First-principles data

Compound, Symmetry, Theory, Result
CoO₂ (cobalt dioxide), Pa3̄, r2SCAN, net moment 0.33 μB per atom
TiVS2, P-3m1, PBE, volume 14.2 Å³ per atom
NaScRhAs, F4̄3m, r2SCAN+rVV10, shear modulus 47 GPa; Young's modulus 123 GPa
Na₂(BF₄)F, I4̄2m, HSE06, calculated least direct gap 7.12 eV